Simulation summary

r2SCAN+rVV10 predicts that single Co atom on freestanding graphene with a V3 defect (remark: this method missed its lab check) has an E_ads at the most favorable site, referenced to the isolated atom, positive for binding of 6.34 eV, a saddle-point energy for permeation relative to the free atom of -6.33 eV, a formation energy at the most stable site, referenced to bulk Co of -1.45 eV, an energy of the penetration transition state referenced to bulk Co of -1.44 eV, a relative energy of the deepest site (zero: adatom on pristine sheet) of -5.52 eV and an energy relative to an adatom on the pristine sheet at the transition state for passing through of -5.51 eV.

rev-vdW-DF2 on r2SCAN+rVV10 geometries predicts that one Ni atom on a free-standing trigonal-prismatic (1H) WSe₂ monolayer with two adjacent Se top-bottom pairs missing (remark: the same calculation in r2SCAN+rVV10 missed its lab check) has an E_ads at the most favorable site, referenced to the isolated atom, positive for binding of 4.32 eV, a saddle-point energy for permeation relative to the free atom of -3.32 eV, a relative energy of the deepest site (zero: adatom on pristine sheet) of -1.54 eV and an energy relative to an adatom on the pristine sheet at the transition state for passing through of -0.54 eV.

RPBE on r2SCAN+rVV10 geometries gives a single Mg atom on freestanding monolayer h-BN with a single B vacancy whose 3 rim atoms are exchanged for O (remark: the same calculation in r2SCAN+rVV10 missed its lab check) an E_ads at the most favorable site, referenced to the isolated atom, positive for binding of -0.09 eV, a saddle-point energy for permeation relative to the free atom of 2.86 eV, a relative energy of the deepest site (zero: adatom on pristine sheet) of 0.03 eV and an energy relative to an adatom on the pristine sheet at the transition state for passing through of 2.80 eV.

RPBE on r2SCAN+rVV10 geometries gives one Rh atom on free-standing pristine monolayer MoS₂ in the 1H phase, under 4% biaxial tension (remark: the same calculation in r2SCAN+rVV10 missed its lab check) an E_ads at the most favorable site, referenced to the isolated atom, positive for binding of 2.61 eV and a saddle-point energy for permeation relative to the free atom of -0.32 eV.

r2SCAN+rVV10 predicts that Na/1T-SnS₂ monolayer with one upper-face S monovacancy (one Na atom, no substrate) (remark: this method missed its lab check) has an E_ads at the most favorable site, referenced to the isolated atom, positive for binding of 2.77 eV, a saddle-point energy for permeation relative to the free atom of -0.70 eV, a formation energy at the most stable site, referenced to bulk Na of -1.64 eV, an energy of the penetration transition state referenced to bulk Na of 0.43 eV, a relative energy of the deepest site (zero: adatom on pristine sheet) of -0.40 eV and an energy relative to an adatom on the pristine sheet at the transition state for passing through of 1.67 eV.

r2SCAN+rVV10 gives single K atom on free-standing monolayer 1H-MoSe₂ with one Se of the top layer substituted by O (remark: this method missed its lab check) an E_ads at the most favorable site, referenced to the isolated atom, positive for binding of 2.23 eV, a saddle-point energy for permeation relative to the free atom of 5.42 eV, a formation energy at the most stable site, referenced to bulk K of -1.31 eV, an energy of the penetration transition state referenced to bulk K of 6.34 eV, a relative energy of the deepest site (zero: adatom on pristine sheet) of -0.62 eV and an energy relative to an adatom on the pristine sheet at the transition state for passing through of 7.03 eV.

r2SCAN+rVV10 predicts that one Sb atom on free-standing 1L 1H-MoS₂ with a 21.8°-misoriented 5-7 tilt boundary with Mo-Mo bonds (remark: this method missed its lab check) has an E_ads at the most favorable site, referenced to the isolated atom, positive for binding of 1.98 eV, a formation energy at the most stable site, referenced to bulk Sb of 0.82 eV and a relative energy of the deepest site (zero: adatom on pristine sheet) of -1.70 eV.

DFT (r2SCAN) predicts that the complex formed by two interstitial nitrogen atoms in copper [Fm-3m] (108-site supercell, 2.74 Å apart, sharing 2 host neighbours, each N beside 6 Cu) (remark: not checked against measurements) has an E_bind (> 0 attractive, < 0 repulsive) of -0.251 eV.